DFT results

[SevenNet-l3i5 (machine-learned potential)] BaAg2F8 (space group I422): mean atomic volume = 19 Å3/atom